Computed values

crystal & space group & method & result \\
\hline
CsTlLuF5 & P-1 & PBE & energy above competing phases 24 meV/atom \\
KY2FeS5 & P3m1 & r²SCAN & energy above competing phases 72 meV/atom \\
triclinic SiS2OF6 & #1 & r2SCAN+D4 & energy above competing phases 164 meV/atom \\
monoclinic La2AlVO6 & #14 & r2SCAN+U & energy above competing phases 10 meV/atom \\
orthorhombic CsMnHfAsS2 & #63 & r2SCAN+rVV10 & energy above competing phases 45 meV/atom \\
rhombohedral Eu9O6N2Cl2 & #166 & PBE & energy above competing phases 13 meV/atom; states at Fermi level 1.24 per eV per atom \\
triclinic NaF2 & #2 & r2SCAN+rVV10 & energy above competing phases 11 meV/atom \\
BaAl2S4 & Ama2 & r2SCAN+rVV10 & energy above competing phases 14 meV/atom \\
RbLaF4 & I41/amd & r²SCAN & energy above competing phases 39 meV/atom \\
cubic Fe3Zn & #221 & r²SCAN & energy above competing phases 25 meV/atom; states at Fermi level 0.67 per eV per atom \\